{"compound": "non-crystalline Al2O3 with 7.2 surface OH groups per square nanometer", "system": "reaction O-H* + GaCl3 → O-GaCl2* + HCl, A = 1.11 nm² per cell", "method": "ωB97M-V//r²SCAN+rVV10", "remark": "r2SCAN+rVV10 missed its lab check on barriers; includes a surface proton's move; one patch of a glass that a learned potential made; other bonds change too; the saddle covers only part of the step; the slab has a lower form", "activation energy E_a referenced to the adsorbed state [eV]": 1.37}
{"compound": "amorphous oxide with a metal composition of In:Ga:Zn = 4:1:1", "system": "O atom (bonded to 3 In and 1 Zn at 2.06 to 2.39 Å), defect-free, melt-quenched sample 2", "method": "HSE06 on r²SCAN geometries", "remark": "such values missed their lab check; a learned potential made the glass", "¹⁷O quadrupolar coupling constant C_Q [MHz]": 3.31}
{"compound": "silicon", "system": "Co on a lattice site (Co_Si), charge -2, spin 3/2, about Td symmetry, nucleus: Si with 4 Si at 2.35 to 2.36 Å, 5.94 Å from the atom with the most spin, mean of 12 alike", "method": "PBEsol on HSE06 geometries", "remark": "sensitive to the k-mesh; the isotropic part lacks core polarization", "²⁹Si a_iso [MHz]": -12.6, "anisotropic ²⁹Si hyperfine constant b (A∥ = a + 2b) [MHz]": -0.68}
{"compound": "gas-phase reaction Ta(SiH3)F4 → Ta(SiH3)F3 + F", "method": "r²SCAN-D4//PBE0-D3(BJ)", "bond dissociation enthalpy, ΔH_298 [kJ mol⁻¹]": 585.3}
{"compound": "amorphous Si3N4 film surface with NH2 and NH site densities of 4.3 and 4.3 nm⁻², respectively", "system": "bis(ethylcyclopentadienyl)ruthenium adsorbed on a full inhibitor layer of CF3COOH (bound by CF3COOH + NH2* → C2O2F3* + NH3; 3.4 per nm²), less one molecule per cell,, A = 1.16 nm² per cell", "method": "r²SCAN+rVV10", "remark": "one patch of a glass that a learned potential made; the slab has a lower form", "closest H···H contact between the adsorbed molecule and the surface [Å]": 2.16, "height of the precursor's Ru relative to the undisturbed layer's topmost non-H atom [Å]": -0.2, "total Bader charge of the adsorbed molecule [e]": 0.06}
{"compound": "gas-phase dissociative ionization e⁻ + TiCl(OMe)3 → Ti(OMe)3⁺ + Cl + 2 e⁻", "method": "B2GP-PLYP-D3(BJ)//ωB97X-D3(BJ)", "remark": "not checked against measurements", "thermochemical onset at 0 K [eV]": 10.84}
{"compound": "the reaction Ru(Me-amd)2(CO)* → Ru(Me-amd)(CO)* + Me-amd* on Ru/Si-terminated CsCl-type RuSi(110)", "system": "Me-amd: N,N'-dimethylacetamidinate", "method": "harmonic transition-state theory on RPBE//rev-vdW-DF2", "log10(k_f/s⁻¹) at 200 °C": 7.6, "log10(k_f/s⁻¹) at 300 °C": 8.6, "log10(k_f/s⁻¹) at 400 °C": 9.3, "log10 of the backward rate constant in site⁻¹ s⁻¹ at 300 °C and unit coverages": 1.4}
{"compound": "Cu", "space_group": "Fm-3m", "system": "Si migration by the vacancy mechanism, path: the lowest for long-range travel, on Cu's site, paired with a vacancy of Cu", "method": "RPBE", "migration barrier E_m [eV]": 0.64}
{"compound": "SiCl4 on GaN(0001) with 75% of top Ga sites capped by NH2 and 25% by NH3", "system": "coverage 0.95 per nm², reacted: split into SiNH2Cl3 (with NH2 from the surface, unbound) and Cl (on Ga), 1 Si-Cl bond opened", "method": "HSE06-D3//r²SCAN+rVV10", "remark": "not checked against measurements; the slab has an unscreened polarization field; other products may be lower", "ΔE_ads, reactive, from the gas phase (exothermic < 0) [eV]": -1.70}
{"compound": "Mo interstitial in a-Ta2O5", "system": "net charge +2, mean of per-cell minimum-energy sites", "method": "r²SCAN", "remark": "this method missed its lab check; a learned potential made the glass", "distance from Mo to its nearest neighbor [Å]": 2.08}
{"compound": "gas-phase reaction Se(SiH3)2 → Se(SiH3) + SiH3", "method": "PBE0-D3(BJ)", "bond dissociation enthalpy, ΔH_298 [kJ mol⁻¹]": 313.9, "reaction entropy at a temperature of 298 K and a pressure of 1 bar [J/(mol K)]": 150}
{"compound": "splitting of CHOH* into CH* and OH* on the TaSi2(10-12) surface with silicon as the outermost layer", "method": "harmonic transition-state theory on RPBE//rev-vdW-DF2", "log10 of the backward rate constant in site⁻¹ s⁻¹ at 300 °C and unit coverages": -5.4}
{"compound": "reaction Ni(CH3C(CH2)CH3)(tmeda)Cl* → Ni(tmeda)Cl* + CH3C(CH2)CH3* on Al/Ni-terminated NiAl(110)", "system": "tmeda: tetramethylethylenediamine", "method": "RPBE//rev-vdW-DF2", "remark": "further bonds break past the saddle", "E_a from the adsorbed reactant [eV]": 0.86}
{"compound": "loss of H⁻ from gaseous SiHBrI⁻ to give SiBrI", "method": "ωB97M-V//ωB97X-D3(BJ)", "remark": "not checked against measurements", "energy of dissociation at 0 K [eV]": 3.96}
{"compound": "short-circuited NiSi2(001)/wz-AlN(0001)/NiSi2(001) heterostructure with each electrode terminated by its Ni plane", "system": "8 cation planes thick, fluorite-type NiSi2 strained to fit the film, abrupt single-domain model, at the interface that the polarization points away from", "method": "r²SCAN+rVV10", "remark": "not checked against measurements; an electrode reconstructed", "number of contacts from film N to electrode Si, normalized by interface area [per nm²]": 5.3, "length of the shortest contact between nitrogen in the film and silicon in the electrode [Å]": 1.78, "mean contact distance d(N_film–Si_electrode) [Å]": 1.79, "number of contacts from film N to electrode Ni, normalized by interface area [per nm²]": 6.7, "length of the shortest contact between nitrogen in the film and nickel in the electrode [Å]": 1.95, "mean contact distance d(N_film–Ni_electrode) [Å]": 1.99}
{"compound": "P dopant on the N sublattice at the (10-10)-plane 180° domain wall in wurtzite AlN", "system": "IDB*-type inversion domain wall (zigzag), defect in the 0 charge state, areal defect density 1/93 Å⁻²", "method": "r²SCAN+rVV10", "distance from P to its nearest bonded neighbor at the lowest-energy domain-wall site [Å]": 2.18, "Q_B(P), lowest-energy site at the wall [e]": -2.37, "minimum P bond length in the lower-energy domain [Å]": 2.18, "Bader partial charge of the phosphorus atom in its preferred domain [e]": -2.37}
{"compound": "amorphous Ga-Zn oxide (Ga:Zn = 1:1)", "system": "Ga atom (neighbours O at 1.82, 1.83 and 1.85 Å; nearest metal Zn at 3.14 Å; 1.9 Å from the defect) at an O vacancy (charge +1; the missing O was bonded to 2 Ga and 1 Zn; nearest metals Ga at 1.8 Å, Ga at 1.9 Å, Zn at 2.6 Å, Ga at 3.5 Å and Ga at 3.8 Å)", "method": "LAK on r²SCAN geometries", "remark": "not checked against measurements; a learned potential made the glass; the isotropic part lacks core polarization; this form is never the stable one in HSE06", "⁶⁹Ga Fermi-contact hyperfine constant [MHz]": 645, "⁶⁹Ga principal hyperfine coupling (smallest in magnitude) [MHz]": 599, "intermediate-magnitude principal value of the ⁶⁹Ga hyperfine tensor [MHz]": 602, "largest-magnitude principal component of the gallium-69 hyperfine interaction [MHz]": 735}
{"compound": "Al0.25Ga0.75N/Si3N4 heterostructure formed on the polar surfaces of Al0.25Ga0.75N", "system": "N vacancy (charge +1; 3.4 Å into the amorphous Si3N4 from the interface at the metal face (0001) of Al0.25Ga0.75N; nearest its centre are Si at 1.6 Å, Si at 1.6 Å and Si at 2.6 Å) in a stack", "method": "PBEsol on HSE06 geometries", "remark": "atoms' shifts narrowly missed their lab check; one small model of the interface", "initial-state contribution to the defect-induced Si 2p binding-energy shift ΔE_B of an individual atom 1.6 Å from the defect center (algebraically lower of 2 distinct shifts at that distance) [eV]": 0.47, "initial-state contribution to the defect-induced Si 2p binding-energy shift ΔE_B of an individual atom 1.6 Å from the defect center (algebraically higher of 2 distinct shifts at that distance) [eV]": 0.62, "defect-induced initial-state Si 2p core-level shift for one atom 2.6 Å from the defect center [eV]": 0.72, "defect-induced initial-state N 1s core-level shift for one atom 2.6 Å from the defect center [eV]": 0.53, "defect-induced chemical shift of the nitrogen 1s binding energy (initial state, one atom, 3rd highest value among 3 environments at 2.7 Å from the defect centre) [eV]": 0.32, "defect-induced N 1s XPS binding energy shift in the initial-state approximation for an atom located 2.7 Å from the center of the defect, ranked 2nd of the 3 types there in descending order of value [eV]": 0.42}
{"compound": "gas-phase reaction Al(CH3)2F → Al(CH2)F + CH4", "method": "ωB97M(2)//PBE0-D3(BJ)", "remark": "the same calculation in ωB97M-V missed its lab check on main-group barriers", "enthalpy of activation at 298 K for a single step [kJ mol⁻¹]": 345.8}
{"compound": "LuNi4Sn", "space_group": "F-43m", "system": "r2SCAN structure", "method": "r²SCAN + Boltzmann transport with a constant mean free path", "remark": "this method missed its lab check; the bands' parts of the mean Hall coefficient nearly cancel, so unequal scattering could change even its sign", "low-field Hall coefficient R_0 at T = 295 K [×10⁻¹⁰ m³/C]": 0.335}
{"compound": "non-crystalline HfO2 with 6.7 surface OH groups per square nanometer", "system": "reaction EtI → I* + C2H5* (EtI = iodoethane), A = 1.19 nm² per cell", "method": "rev-vdW-DF2//r²SCAN+rVV10", "remark": "not checked against measurements; one patch of a glass that a learned potential made", "ΔE_r for forming the adsorbed products from the non-interacting reactants [eV]": -1.14}
{"compound": "oxygen vacancy in amorphous In–Ga–Zn–O (In:Ga:Zn = 1:1:2)", "method": "HISS", "remark": "a learned potential made the glass; not checked against measurements; some of its traps are shallow in r2SCAN, and may ionise in a larger cell", "SD of the (+2/0) CTL over sites [eV]": 0.32, "transition energy E(+2/0), standard deviation over sites, after any downhill jump in each charge state [eV]": 0.39, "site-to-site standard deviation of the ε(+2/0) charge-transition level, both charge states at the same site [eV]": 0.31}
{"compound": "gas-phase dissociative ionization e⁻ + MgCp(NCO) → Mg(NCO) + Cp⁺ + 2 e⁻", "method": "B2GP-PLYP-D3(BJ)//ωB97X-D3(BJ)", "remark": "not checked against measurements", "thermochemical onset at 0 K [eV]": 11.79}
{"compound": "gaseous GaOI", "system": "name: iodooxogallium", "method": "CCSD(T)//ωB97X-D3(BJ)", "remark": "not checked against measurements", "IP_vert [eV]": 10.01, "adiabatic IP [eV]": 9.79, "adiabatic EA [eV]": 1.84}